With HSE06, we obtain for the (100) surface of Hf1 Si2 Ta2 Zr1 (space group No. 107) (film thickness 5.7 Å) an E<sub>vac</sub> − E<sub>F</sub> of 3.92 eV.
Calculations on the (010) surface of Ga3 Ge2 Pt1 Sc2 Y1 (space group No. 38) (film thickness 11.9 Å) with r2SCAN yield an E<sub>vac</sub> − E<sub>F</sub> of 3.55 eV.
With r²SCAN+SOC, we obtain for the (001) surface of Ti1 W2 (space group No. 139) (film thickness 19.0 Å) an E<sub>vac</sub> − E<sub>F</sub> of 4.04 eV.
Calculations on the (110) surface of Zr4PtAg (space group P4/mmm) (9.4 Å film) with HSE06 yield an E<sub>vac</sub> − E<sub>F</sub> of 3.70 eV.
With PBEsol, we obtain for an ultrathin sheet of Mo1 S4 V1 an E<sub>vac</sub> − E<sub>F</sub> of 6.00 eV.
With PBEsol, we obtain for the (110) surface of Nb2MnPd (space group P4/mmm) (8.1 Å film) an E<sub>vac</sub> − E<sub>F</sub> of 4.35 eV.
Calculations on the (110) surface of NaCl-type DyS (film thickness 3.9 Å) with r²SCAN+SOC (remark: not the ground state; doubtful) yield an E<sub>vac</sub> − E<sub>F</sub> of 2.35 eV.
Calculations on a film, in (111) orientation, of Cu3 Sn1 (approx. thickness 9 Å, Pt instead of the outermost Sn) with PBEsol yield an E<sub>vac</sub> − E<sub>F</sub> of 5.06 eV.